r2SCAN on r2SCAN+rVV10 geometries run on hydroxylated m-ZrO2(-111) at a bridging OH coverage of 4.5 nm⁻², surface Zr atom (bonded to 6 O, and to Cl of the adsorbate; 1.6 Å below the adsorbate-free surface's top heavy atom; one of 2 alike) beside the adsorbed product of the step O-H* + BCl3 → O-BCl2* + HCl, coverage 0.75 per nm² (remark: the product may have lower forms) finished: Bader charge on Zr in the ground state = 2.63 e, Bader charge of Zr with the core hole (hole charge included) = 2.68 e, range of initial-state Zr 3d5/2 core-level shifts among like atoms (max − min) = 0.25 eV